With PBEsol on HSE06 geometries, we obtain for the Mg–B complex (Mg_{C}–B_{C}) in C [Fd-3m] (defect charge +1, total spin 1, approximate point group C3v) a spin population summed over all B atoms of 0.00 electrons, a spin population summed over all C atoms of 1.88 electrons and a spin population summed over all Mg atoms of 0.11 electrons. Calculations on the Sc–B complex (Sc_{Mg}–B_{Mg}) in MgO (charge state -1, total spin 1/2, point group approx. Cs) with DFT-HSE06 yield a spin population summed over all B atoms of 0.58 electrons, a spin population summed over all Mg atoms of 0.06 electrons, a spin population summed over all O atoms of 0.23 electrons and a spin population summed over all Sc atoms of 0.13 electrons. Calculations on the Hf–B complex (Hf_{Si}–B_{Si}) in quartz (SiO2) [P3221] (spin-1/2 center with charge 0 and roughly C1 symmetry) with DD-PBE0 on HSE06 geometries yield a spin population summed over all B atoms of -0.02 electrons, a spin population summed over all Hf atoms of 0.00 electrons, a spin population summed over all O atoms of 1.02 electrons and a spin population summed over all Si atoms of 0.00 electrons. Calculations on Mg on B's site next to a vacancy of B in BN [F-43m] (charge -1, spin 1/2, about C1 symmetry) with DFT-HSE06 (remark: the ground state is unsure) yield a spin population summed over all B atoms of -0.01 electrons, a spin population summed over all Mg atoms of 0.00 electrons and a spin population summed over all N atoms of 1.02 electrons.